Simulation summary

compound & symmetry & case & functional & remark & result \\
\hline
interstitial Co in amorphous Sc2O3 & - & charge +1, mean over cells' lowest sites & DFT (r2SCAN) & a learned potential made the glass & atoms-in-molecules (AIM) charge on Co 0.74 e; total spin moment M_tot 2 μ_B \\
bare (0001)-oriented cobalt surface & - & surface Co atom (bonded to 9 Co, and to Si of the adsorbate; level with the adsorbate-free surface's top heavy atom; one of 2 alike) beside the adsorbed product of the step SiH2Cl* → SiH2* + Cl* (earlier: SiH2Cl2 dissociates at its bond to Cl), coverage 1.19 per nm² & r2SCAN on r2SCAN+rVV10 geometries & the product may have lower forms & ground-state q_Bader(Co) -0.18 e; Bader charge on Co in the core-hole state, including the charge of the hole -0.25 e; on-site spin magnetic moment μ_s of Co (ground state, no core hole) 1.59 μ_B; spin magnetic moment localised on the cobalt site with the core-level vacancy present 0.35 μ_B \\
bare (111)-oriented platinum surface & - & Co atom (in C11H10Co2O5; bonded to 4 C, and to Pt of the surface) of the adsorbed product of the step CCTBA → CO* + C11H10Co2O5* (CCTBA dissociates at its Co-C bond), coverage 0.94 per nm² & r2SCAN on r2SCAN+rVV10 geometries & the program warned about the relaxation's electronic state; the product may have lower forms & ground-state q_Bader(Co) 0.60 e; Bader charge on Co in the core-hole state, including the charge of the hole 0.43 e; extra electrons in the adsorbate's Bader volumes with the core hole relative to the ground state (overestimate of charge transfer) 1.02 \\
clean monoclinic HfO2(-111) surface & - & Co atom (in C12H10Co2O6; bonded to 6 C and Co) of reacted dicobalt hexacarbonyl tert-butylacetylene (rearranged), coverage 0.76 per nm² & r2SCAN on r2SCAN+rVV10 geometries & other products may be lower; less sure, as electrons probably drifted into a level that the hole pulls down & Bader charge on Co in the core-hole state, including the charge of the hole 0.42 e; extra electrons in the adsorbate's Bader volumes with the core hole relative to the ground state (overestimate of charge transfer) 0.21 \\
interstitial Co in amorphous In2O3 & - & charge -1, mean over cells' lowest sites & DFT (r2SCAN) & a learned potential made the glass; charge or spin leaves the guest in some cells & atoms-in-molecules (AIM) charge on Co 0.85 e; total spin moment M_tot 2 μ_B \\
interstitial Co in amorphous Na2Si2O5 & - & charge -1, mean over cells' lowest sites & DFT (r2SCAN) & a learned potential made the glass & atoms-in-molecules (AIM) charge on Co 0.28 e; total spin moment M_tot 2 μ_B \\
Mo(110), with half a layer of O in threefold hollows (2×1) & - & Co atom (in C12H10Co2O6; bonded to 6 C and Co) of reacted dicobalt hexacarbonyl tert-butylacetylene (rearranged), coverage 0.55 per nm² & r2SCAN on r2SCAN+rVV10 geometries & other products may be lower & ground-state q_Bader(Co) 0.61 e; Bader charge on Co in the core-hole state, including the charge of the hole 0.46 e; extra electrons in the adsorbate's Bader volumes with the core hole relative to the ground state (overestimate of charge transfer) 0.79 \\
NbSi2 & P6222 & Co on Nb's site & DFT (r2SCAN) & - & partial charge on cobalt from Bader analysis -0.01 e; μ(Co) 1.02 μ_B; V_rel -6.9 Å³; nearest Co–Si separation 2.54 Å; nearest Co–Nb separation 3.25 Å \\
an extra Co atom in amorphous Nb2O5 & - & charge +1, mean over cells' lowest sites & DFT (r2SCAN) & a learned potential made the glass; an electronic state is unsure & atoms-in-molecules (AIM) charge on Co 1.14 e; total spin moment M_tot 2 μ_B \\
bare MgO(100) & - & Co atom (bonded to 7 C) of intact adsorbed CoCp(CO)2, coverage 0.71 per nm² & r2SCAN on r2SCAN+rVV10 geometries & - & ground-state q_Bader(Co) 0.56 e \\